Simulation summary

Calculations on isolated Co(ads) on biaxially strained Cu(100) (ε = −3%, compressive) with DFT-PBEsol (remark: the same calculation in r2SCAN+rVV10 missed its lab check on metal adatoms) yield an adsorption energy from the free atom (negative if bound) of -3.676 eV.
With r2SCAN+rVV10, we obtain for one adsorbed O atom on an Zn(0001) substrate (remark: not checked against measurements) an adsorption energy from the free atom (negative if bound) of -5.064 eV.
Calculations on a lone In adatom on Cl/Si(111) with every first-layer Si atom bearing one Cl with HSE06+D3(BJ)//r2SCAN+rVV10 (remark: the same calculation in r2SCAN+rVV10 missed its lab check on metal adatoms; the program warned about an electronic state; may depend on the cell and k-mesh) yield an adsorption energy from the free atom (negative if bound) of -1.608 eV.
With RPBE, we obtain for one adsorbed Cl atom on an Mo(211) substrate (remark: not checked against measurements) an adsorption energy from the free atom (negative if bound) of -4.245 eV.
Calculations on one adsorbed Pt atom on an W(211) substrate with RPBE (remark: the same calculation in r2SCAN+rVV10 missed its lab check on metal adatoms) yield an adsorption energy from the free atom (negative if bound) of -6.021 eV.
With r2SCAN+rVV10, we obtain for a single Na adatom on one-layer MoS2 (remark: this method missed its lab check on metal adatoms; may depend on the cell and k-mesh) an adsorption energy from the free atom (negative if bound) of -1.397 eV.
With r2SCAN+rVV10, we obtain for a single V atom adsorbed on clean TiN(100) (remark: this method missed its lab check on metal adatoms; the program warned about an electronic state) an adsorption energy from the free atom (negative if bound) of -2.283 eV.
With RPBE, we obtain for one adsorbed Ge atom on an Al(110) substrate (remark: not checked against measurements) an adsorption energy from the free atom (negative if bound) of -3.984 eV.
Calculations on a single W adatom on Ru(0001) with Mo in a quarter of its top layer with r2SCAN+rVV10 (remark: this method missed its lab check on metal adatoms; the added element's arrangement is assumed) yield an adsorption energy from the free atom (negative if bound) of -7.009 eV.
With rev-vdW-DF2, we obtain for Hf₁/h-BN monolayer (single adatom) (remark: the same calculation in r2SCAN+rVV10 missed its lab check on metal adatoms) an adsorption energy from the free atom (negative if bound) of -0.789 eV.
Calculations on one adsorbed Y atom on an Hf(0001) substrate with DFT-PBEsol (remark: the same calculation in r2SCAN+rVV10 missed its lab check on metal adatoms) yield an adsorption energy from the free atom (negative if bound) of -4.772 eV.
Calculations on a single Zr atom adsorbed on clean TaC(100) with RPBE (remark: the same calculation in r2SCAN+rVV10 missed its lab check on metal adatoms) yield an adsorption energy from the free atom (negative if bound) of -4.039 eV.